Calculated properties

At the GGA-PBEsol level, FeAu2In intermetallic [Pmmm, No. 47] (uniaxially strained by +1.5% along [100]) shows a d_max from Au to its first coordination shell of 2.879 Å and an average lateral strain of -0.570 %.
According to r²SCAN, YAu2Zn5 intermetallic [Immm, No. 71] has a d_max from Au to its first coordination shell of 2.689 Å.
At the r²SCAN level, Au2Cu intermetallic [Cmcm, No. 63] (ε_biax = +1% in the (001) plane) shows a d_max from Au to its first coordination shell of 3.010 Å and a (001) out-of-plane strain of -1.378 %.
According to r²SCAN, Sr4PdAu3 intermetallic [Pmm2, No. 25] (uniaxially strained by +0.75% along [001]) has a d_max from Au to its first coordination shell of 3.370 Å and an average lateral strain of -0.224 %.